When CH₂CHCHCH₂-precovered Mo(110) (1.8 CH₂CHCHCH₂ per nm²) with adsorbed CH₃CH₂I (cell cross-section 1.12 nm^2) is calculated with r2SCAN+rVV10//rev-vdW-DF2 (remark: the same calculation in rev-vdW-DF2 missed its lab check on clean surfaces; the layer has a lower arrangement that the search missed), the adsorption energy (negative if bound) is -1.37 eV and the change in adsorption energy from the clean surface (positive if weaker) is 0.18 eV. When an O atom (bonded to 2 In and 1 Zn; 2.95 Å from the defect) at interstitial H (charge +1; as a hydroxyl; nearest metals Zn at 2.5 Å, Zn at 2.5 Å, Zn at 2.5 Å, Zn at 2.6 Å and Zn at 2.8 Å) in a-InGaZnO (In:Ga:Zn = 5:1:6) is calculated with LAK on r2SCAN geometries (remark: such values missed their lab check; a learned potential made the glass; includes a lasting rearrangement of the glass; the sign means little, as η is near 1), the quadrupole coupling C_Q of ¹⁷O is -4.28 MHz. When the first intermediate of the wet-etch step in which aqueous F⁻ breaks the Si-Si bond of SiH₂(SiH₃)-SiH₃ (cluster model of silicon) (4 further explicit waters, etchant at 1 mol/L, associative path; at this point: adduct) is calculated with B3LYP-D4/C-PCM, the Si-Si distance (bond to the leaving group) is 2.344 Å, the Si-F distance (new bond) is 1.900 Å and the angle between the new bond and the bond to the leaving group is 92 degrees. We ran PBEsol on r2SCAN+rVV10 geometries on a polar Pca2_1 Hf₀.₅Zr₀.₅O₂(001) slab between the Ta faces of two TaN(111) electrodes shorted together (ordered-alloy film of 8 cation layers, rocksalt TaN strained to the film lattice, monodomain with sharp interfaces, P relative to cubic fluorite, 1/2 O added per outermost cation at the top interface, P directed away from the top electrode) (remark: not checked against measurements; an electrode reconstructed; an electrode reconstructed in the reference capacitor) and found that its shift of the top interface's electron barrier from the stoichiometric interface's is -0.27 eV. When the reaction CH3* + H* → CH4(g) (recombinative desorption) at two top atoms that face each other across a trough (Ge-CH3 and Ge-H) on otherwise H-covered Si(110) (1.25 nm² cell) is calculated with r2SCAN+rVV10 (remark: a state with two lone dangling bonds may have a lower, spin-polarized form), the zero-point correction to the reaction energy (to the separated products) is 0.01 eV. We ran DFT-HSE06 on an N dangling bond (back-bonded to two Si atoms) with added F near the Si₃N₄/Si(001) interface (a-Si₃N₄ side of interface 1, d = 0.4 Å) (remark: one site in one model; shallow levels aren't counted; a lower structure may be missing; its depth differs with its charge) and found that its stable charge across the gap of Si is 0.00 e. When the aqueous cleavage of the Si-Ge bond of Si(OH)2-Ge on an edge of a ten-atom cage cut from silicon and capped with H, as on a (100) face, with Si elsewhere (a cluster model of SiGe) by HF (1 M etchant, 3 more waters treated explicitly, associative channel) is calculated with PBE0-D3(BJ)/SMD//B3LYP-D4 (remark: this method missed its lab check; in ωB97M-V/SMD it lies below a neighboring minimum, so is no barrier from that side), the Gibbs energy of the second transition state relative to the separated reactants (Si-Ge breaks, 25 °C) is 38.6 kJ/mol. When gaseous LaH(OEt)2 (name: diethoxohydridolanthanum) is calculated with binary-encounter-Bethe (BEB) theory on Hartree-Fock orbitals with an ωB97M-V threshold (remark: not checked against measurements), the peak total electron-impact ionization cross section is 19.8 Å² and the electron energy at the peak of the ionization cross section is 76 eV. We ran B3LYP-D4/C-PCM on the aqueous oxidation of the Si-H bond of Si-H on the dimer of a nine-atom cage cut from Si(100) and capped with H (a cluster model of silicon) by peracetic acid with HF (3 extra waters included explicitly, relative to the preassociated etchant at 1 M, single-step oxidation path) (remark: this method missed its lab check) and found that its Gibbs energy rise at 25 °C (between the two points that set ωB97M-V's barrier) is 115.6 kJ/mol. When the gas-phase reaction Fe(Me-amd)3 → Fe(Me-amd)2 + Me-amd (Me-amd: N,N'-dimethylacetamidinato) is calculated with a collision-limit estimate on ωB97M(2)//PBE0-D3(BJ) (remark: not checked against measurements; a ground state's spin is unsure), the log10 of an upper bound on the high-pressure rate constant in s⁻¹ (200 °C) is -0.3. When substitutional Y on the Zr site in HZO [Cmmm] is calculated with DFT-HSE06 (remark: a lower state may be missing; the host's gap may be too narrow; not checked against measurements), the transition level above valence band (+1/-1) is 0.40 eV. We ran DFT-PBEsol on Mg-doped antipolar orthorhombic Pbca HfO₂ with 3.12% Mg on the cation sites and 1.56% charge-compensating O vacancies on the O sites (on a (001) polar-phase template at +2% epitaxial strain, in its own energetically favored orientation, one Hf₃₁MgO₆₃ quasirandom configuration) (remark: not checked against measurements) and found that its calculated band gap (counting any defect levels) is 3.9 eV. We ran optB88-vdW on rev-vdW-DF2 geometries on an ordered monolayer of the thiol C11H25NS (R-SH → RS* + ½ H2, R = 11-aminoundecyl) on bare (110) surface of NiAl (Γ = 4.33 molecules nm⁻², 1/cell) (remark: not checked against measurements) and found that its reaction energy per molecule (from the uncoated surface and the gas, negative if favourable) is -2.41 eV. When a surface O atom (bonded to H and Si, and to Mg of the adsorbate; donating an H bond to N; level with the adsorbate-free surface's top heavy atom) beside intact adsorbed MgCp2 on β-Si₃N₄(0001) termination carrying 6.0 OH + 6.0 NH per nm² (coverage = 0.67/nm2) is calculated with r2SCAN ΔSCF on r2SCAN+rVV10 geometries (remark: its lab check passed, but had no case like this; the surface is metastable, as it has a lower form), the core-level O 1s binding energy (from the vacuum level of the adsorbate-free surface, calibrated to one measured line) is 538.04 eV. We ran r2SCAN molecular dynamics on one impact of a neutral 25 eV Kr atom on bare monoclinic HfO2(-111) (incident along the normal, on a line that passes 0.80 Å from O 1.2 Å below the top and 1.59 Å from Hf 1.2 Å below the top, slab at 0 K, depths below the host's highest atom, negative above it) (remark: one trajectory, not a mean) and found that its kinetic energy of the slab (at 48.9 fs) is 6.62 eV, its kinetic energy of the slab (at 69.3 fs) is 7.64 eV, its kinetic energy of the slab (at 138.4 fs) is 6.30 eV, its kinetic energy of the slab (at 186.4 fs) is 8.02 eV, its kinetic energy of the slab (at 234.4 fs) is 8.79 eV and its kinetic energy of the slab (at 280.3 fs) is 8.89 eV. When a Ga atom (bonded to 4 O; to 5 O without the defect; 2.17 Å from the defect) at an O vacancy (charge +2; the missing O was bonded to 3 Ga; nearest metals Ga at 2.2 Å, Ga at 2.2 Å, Ga at 2.8 Å, Ga at 2.9 Å and Ga at 3.5 Å) in amorphous In-Ga oxide (In:Ga = 1:1) is calculated with HSE06 on r2SCAN geometries (remark: such values missed their lab check; a learned potential made the glass), the quadrupole coupling C_Q of ⁷¹Ga is -11.2 MHz. When a single B atom inserted into amorphous Ti₆₀Ni₄₀ (avg. across cells) is calculated with r2SCAN on a learned potential's geometries (remark: the chain of hops may not join up in DFT; a learned potential made the glass), the mean hop length along the easiest endless path is 1.8 Å. We ran r2SCAN+rVV10 on the etch step (*O)SiF3 + HF(g) + NH3(g) → *OH + NH3(g) + SiF4(g) (HF breaking the last Si-O back bond, with NH3 as the proton's relay; once the site has reacted with 2 HF) on SiO₂ (amorphous, free surface OH: 1.4 nm⁻²) (Si center with bond distances of 1.56, 1.57 and 1.58 Å to F and 1.59 Å to O before reaction, 1.59 Å bond cleaved, 1.45 nm² simulation cell) (remark: one patch of a glass that a learned potential made; one site of one small amorphous model; the surface is metastable, as it has a lower form) and found that its change in the cell's outward dipole (after the step, with any gaseous product gone, from the surface before the step) is 0.29 e Å. When out-diffusion of fluorine at the (110) face of tungsten (F_sub → F_ads between lowest-energy sites, starting depth ≤ 2.15 Å, weakest-bound of 6 adatoms per cell (10.5 nm⁻²), the rest coadsorbed) is calculated with RPBE + harmonic transition-state theory on rescaled rev-vdW-DF2 geometries and vibrations (remark: not checked against measurements; the saddle leads to a state with another adatom moved), the log10 of the rate constant in s⁻¹ (200 °C) is 11.9, the log10 of the rate constant in s⁻¹ (300 °C) is 12.1 and the log10 of the rate constant in s⁻¹ (400 °C) is 12.2. When an O atom (bonded to 3 Ga and 1 Zn; to 2 Ga and 1 Zn without the defect; 3.30 Å from the defect) at interstitial H (charge -1; as H on metal; nearest metals Zn at 1.6 Å, Ga at 1.9 Å, Ga at 2.9 Å, Ga at 2.9 Å and Ga at 3.0 Å) in amorphous Ga-Zn-O with Ga:Zn = 2:1 is calculated with DFT-r2SCAN (remark: such values missed their lab check; a learned potential made the glass; usually not the lowest form at this charge), the quadrupole coupling C_Q of ¹⁷O is -4.04 MHz and the field-gradient asymmetry η is 0.63. We ran LC-ωPBE-D3(BJ)/SMD//B3LYP-D4 on the oxidation of the Cd–Se bond in the CdSe cluster model Cd(OH)(H₂O)₂-SeH by Br₂ in aqueous solution (stepwise oxidation mechanism, 3 additional explicit waters, etchant concentration 1 mol/L) (remark: this method missed its lab check; rough, as its top isn't a saddle; the metal has fewer neighbors than in many solids, so may react far more easily than its film; the metal may hold too few waters; ωB97M-V's barriers on metals are below measured ones) and found that its Gibbs energy barrier at 25 °C (largest rise from the reactants or any minimum reached first) is 8.2 kJ/mol and its log10 of the Eyring rate per bond in s⁻¹ (25 °C, 1 mol/L of etchant) is 11.4. When the band of the bend of SiH bonded to B, two Si and Sn (2 modes per cell) at the reacting site after the step BH3(g) → BH2* + H* (at the two atoms of one dimer (bare Si and bare Sn)) on clean (2 × 1) Si(001) surface (supercell cross-section 2.4 nm²) is calculated with r2SCAN+rVV10 (remark: not checked against measurements; the product may have lower forms), the infrared intensity (per cell, field normal to the surface) is 0.9 km/mol. We ran ωB97X-D3(BJ) on the gas-phase reaction MoCp2 + Si(OH)(CH3)(OSiH3)2 → MoH(OSi(CH3)(OSiH3)2)Cp2 (second reactant: a molecular model of a silanol beside a methyl; surface modeled: a low-k organosilicate) and found that its H-O distance (broken bond, in the product) is 2.46 Å, its H-O Mayer bond order (broken bond, in the product) is 0.00, its Mo-H distance (new bond in the product) is 1.66 Å, its Mo-H Mayer bond order (new bond in the product) is 0.82, its Mo-O distance (new bond in the product) is 2.07 Å and its Mo-O Mayer bond order (new bond in the product) is 0.62. We ran r2SCAN+rVV10 on the reaction O-H* + Sn(OMe)4 → O-Sn(OMe)3* + MeOH (first ligand exchange) on (010)-oriented β-Ga₂O₃ with a hydroxylated surface, 5.8 terminal and 5.8 bridge-bonded OH per nm² (periodic surface cell, 1.37 nm²) (remark: this method missed its lab check on barriers; a higher saddle may lie on the way) and found that its transition-state energy (relative to the separated reactants) is -2.37 eV and its reverse barrier (from the adsorbed products) is 0.01 eV.